DFT results

Q: What does GGA-PBEsol give for Ir2CuAl (P4mm) (remark: without LO-TO splitting)?
A: The maximum zone-center phonon frequency (no LO-TO splitting) is 341 cm^-1.

Q: What does EAM (force field) give for Pt3CuAl2 (P3m1) (on the lattice of Ag3CuAl2) (remark: without LO-TO splitting)?
A: The maximum zone-center phonon frequency (no LO-TO splitting) is 228 cm^-1.

Q: What does rVV10 give for ordered W₀.₅Mo₀.₅Se₂ (No. 160) (remark: without LO-TO splitting)?
A: The maximum zone-center phonon frequency (no LO-TO splitting) is 330 cm^-1.

Q: What does r²SCAN give for LiIn₃Sb₂Te₂ (No. 115) (remark: without LO-TO splitting)?
A: The maximum zone-center phonon frequency (no LO-TO splitting) is 313 cm^-1.

Task: estimate the r2SCAN+D3(BJ) result for YSbO₄ (No. 88) (remark: without LO-TO splitting).
Answer: maximum zone-center phonon frequency (no LO-TO splitting) 739 cm^-1

Task: estimate the PET-OMAD-S (machine-learned potential) result for ordered Ga₀.₂Sc₀.₄In₀.₄N (No. 12) (remark: without LO-TO splitting).
Answer: maximum zone-center phonon frequency (no LO-TO splitting) 592 cm^-1

Q: What does HSE give for Ni₂Al₂Ge (No. 164) (remark: without LO-TO splitting)?
A: The maximum zone-center phonon frequency (no LO-TO splitting) is 369 cm^-1.

Task: estimate the PET-MAD-S 1.6 (machine-learned potential) result for BaPdAlIn (No. 160) (using the BaPdZnIn cell parameters) (remark: without LO-TO splitting).
Answer: maximum zone-center phonon frequency (no LO-TO splitting) 263 cm^-1